compound & space group & theory & average volume per atom [A^3/atom] \\
\hline
tetragonal Cs$_4$OCNCl$_3$ & I4mm & r2SCAN meta-GGA & 30.8 \\
rhombohedral Ti$_2$Se$_5$ & R$\bar{3}$m & r2SCAN+rVV10 & 22.0 \\
SrNiC & C2/m & r2SCAN meta-GGA & 18.0 \\
monoclinic Pd$_7$Co$_2$Te$_6$ & C2 & r2SCAN meta-GGA & 21.1 \\
rhombohedral SnBiTe$_3$ & R$\bar{3}$ & r2SCAN+rVV10 & 35.8 \\
rhombohedral In$_8$Tl$_3$AuCs$_8$ & R$\bar{3}$c & r2SCAN+rVV10 & 43.1 \\
tetragonal Al$_3$CoCr$_4$ & P4/mmm & r2SCAN meta-GGA & 12.9 \\
hexagonal Ti$_2$CO$_2$ & P$\bar{6}$m2 & r2SCAN+rVV10 & 11.9 \\
trigonal Pb$_2$HgLi & P$\bar{3}$m1 & r2SCAN meta-GGA & 26.0 \\
orthorhombic CaSrGe$_2$O$_6$ & Pmn2$_1$ & r2SCAN meta-GGA & 10.8 \\
Ba2AgC & P-1 & r2SCAN meta-GGA & 35.6 \\
monoclinic ZnSr$_2$AsN & P2$_1$/m & r2SCAN meta-GGA & 22.6 \\